chalcopyrite ZnSiAs2 (I-42d), carriers: holes; HSE06; hole mass in HSE06, in the lightest direction 0.29 mₑ; hole mass in HSE06, in the heaviest direction 0.42 mₑ; assured density-of-states mass of the holes in HSE06 0.34 mₑ; complexity factor of the holes in HSE06 0.9; assured complexity factor of the holes in HSE06 0.9; least vertical distance from the holes' band to the next, near its edge, in HSE06 0.05 eV